Computed values

| compound | symmetry | case | functional | remark | result |
|---|---|---|---|---|---|
| GaAlN2 | P3m1 | (11-20) surface, 7.9 Å film | DFT (LDA) | - | ionization energy 5.98 eV |
| WMoS2Se2 | P-6m2 | Fe substituting for Mo, 1 in 4 | PBE+D3(BJ) | - | unit-cell edge length a 3.218 Å; c-axis lattice parameter 12.33 Å; average bond length at the dopant site (6 nearest neighbors) 2.345 Å; relative change in volume per atom -0.467 % |
| AlF3 | Pm-3m | neutral F vacancy, 32-atom cell | DFT-r2SCAN | - | largest single-site spin moment (m$_{max}$) 0.076 μ_B |
| B1 ScSe(001) slab | - | film thickness 10.9 Å | DFT-PBE | - | ⟨d$_{NN}$⟩ 2.710 Å; extent of the slab's atomic coordinates along the surface normal 8.925 Å; minimum interatomic distance 2.667 Å |
| TiSiGe | F222 | (110) surface, 8.4 Å film | PW91 | - | E$_{vac}$ − E$_{F}$ 4.04 eV |
| CoAgCu$_{2}$(110) slab | #123 | film thickness 5.7 Å | DFT-PBE | doubtful | electronic DOS in a window of about ±0.2 eV centered on the Fermi energy 0.745 states/eV per atom |
| alpha-CdSO4 | Pmn21, no. 31 | antimony atom occupying a cadmium lattice site, 1 out of 4 | DFT-PBE | - | unit-cell edge length a 6.787 Å; b-axis lattice constant 4.941 Å; c-axis lattice parameter 4.925 Å; average bond length at the dopant site (6 nearest neighbors) 2.527 Å; relative change in volume per atom 5.597 % |
| InGaAl2N4 | P3m1 | - | HSE06@PBE | - | calculated band gap E$_{g}$ 2.32 eV |
| BaMgGe | - | (100) slab, approximately 12 Å thick, with Ca on the outermost Mg sites | DFT-PBEsol | - | E$_{vac}$ − E$_{F}$ 2.57 eV |
| Ge$_{2}$CO$_{2}$ | #119 | two-dimensional structure, 4-layer slab | DFT (LDA) | - | calculated band gap E$_{g}$ 1.34 eV |
| SnSi$_{7}$C$_{8}$ | #8 | neutral V$_{\mathrm{C}}$ center (site 5 of 8), 32-atom host supercell, chemical potentials taken from the elemental phases | DFT (LDA) | doubtful: it includes the strain energy of another functional's geometry | E$_{form}$ 4.13 eV |
| Sm2O2Te | I4/mmm | (101) surface, 7.5 Å film | DFT-PBEsol | - | surface energy 0.82 J/m² |
| ZrAl$_{3}$ | #12 | Ta$_{\mathrm{Zr}}$ center, substitution level 1/8 | DFT-PBE | doubtful: it includes the strain energy of another functional's geometry | ΔE$_{sub}$ 1.10 eV |
| half-Heusler ScPtSb | #216 | Au$_{\mathrm{Pt}}$ center, substitution level 1/8 | DFT (LDA) | doubtful | cell spin magnetic moment 0.000 μ_B; largest single-site spin moment (m$_{max}$) 0.000 μ_B |
| Cu | - | (0001) slab, approximately 14 Å thick, with Co on the outermost Cu sites | DFT-PBEsol | - | E$_{vac}$ − E$_{F}$ 5.28 eV |
| ZrTiGe$_{2}$Si$_{2}$(100) slab | #5 | film thickness 4.4 Å | DFT-r2SCAN | - | ⟨d$_{NN}$⟩ 2.500 Å; extent of the slab's atomic coordinates along the surface normal 2.840 Å; minimum interatomic distance 2.402 Å |
| CaF2-type CoSi$_{2}$ | - | - | DFT-r2SCAN | - | electronic DOS in a window of about ±0.4 eV centered on the Fermi energy 0.330 states/eV per atom |
| ScIn$_{2}$GaO$_{6}$ | #146 | Al$_{\mathrm{Ga}}$ center, substitution level 1/4 | DFT-PBEsol | - | unit-cell edge length a 5.321 Å; c-axis lattice parameter 14.19 Å; average bond length at the dopant site (6 nearest neighbors) 1.960 Å; relative change in volume per atom -0.792 % |
| GeSiO$_{4}$(100) slab | #113 | film thickness 6.5 Å | DFT-PBE | - | ionization energy 8.43 eV |
| Sc2GeHfO7 | Cm | - | MACE-MPA-0 (machine-learned potential) | - | average volume per atom 13.9 Å³ per atom |
| In$_{6}$TeSe$_{3}$S$_{2}$ | - | I$_{\mathrm{S}}$ center in a sheet, substitution level 1/6 | DFT-PBEsol | doubtful | ΔE$_{sub}$ 1.08 eV |
| SnPtTe$_{4}$ | #10 | neutral Te$_{\mathrm{Pt}}$ center, calculated in a cell of 24 atoms | rev-vdW-DF2 | - | mean outward displacement of first-shell atoms from the defect site 0.311 Å; greatest distance moved by any host atom 0.377 Å |
| NaBS$_{2}$ | #14 | - | DFT-HSE06 | - | calculated band gap E$_{g}$ 3.12 eV |
| SnSiGeN$_{4}$ | #6 | - | PET-MAD-S 1.6 (machine-learned potential) | - | K$_{0}$ 149 GPa |
| Al$_{4}$As$_{3}$P | #215 | - | DFT-PBEsol | - | direction-averaged hole mass m$_{h}$ (harmonic mean) 0.246 m0 |
| ZnNiTe$_{2}$(10$\bar{1}$0) slab | #164 | film thickness 14.6 Å | DFT-r2SCAN | doubtful: it includes the strain energy of another functional's geometry | surface energy 0.21 J/m² |
| SbVSe$_{4}$ | #10 | two-dimensional structure, 2-layer slab | DFT-PBE | - | electronic DOS in a window of about ±0.2 eV centered on the Fermi energy 0.522 states/eV per atom; largest single-site spin moment (m$_{max}$) 0.724 μ_B |
| willemite-II Si3N4 | I-43d | Al substituting for Si, 1 in 12 | WC | - | cell spin magnetic moment 1 μ_B; largest single-site spin moment (m$_{max}$) 0.034 μ_B |
| PdNiSi$_{2}$ | #11 | - | DFT-PBE | - | average volume per atom 13.7 Å³ per atom |
| RuCo$_{2}$ | - | (100) slab, ~9 Å thick ({10-12} of the parent hexagonal lattice), outermost Co replaced by Rh | DFT-PBEsol | - | ⟨d$_{NN}$⟩ 2.440 Å; thickness between the outermost atoms 7.929 Å; first-neighbor distance from a substitutional site to the film's host atoms 2.480 Å |
| CoNiSi$_{4}$(110) slab | #12 | film thickness 10.8 Å | DFT-PBE | doubtful: it includes the strain energy of another functional's geometry | surface energy 1.76 J/m² |
| CaBe$_{2}$Ge$_{2}$(100) slab | #129 | film thickness 6.1 Å | DFT-PBE | - | E$_{vac}$ − E$_{F}$ 4.15 eV |